According to r²SCAN+rVV10, CsCeS3 (cesium cerium sulfide) [C2/m, monoclinic] has a hole mass (along b) of 1.9 m_e and a hole mass (at 3° from a) of 13 m_e.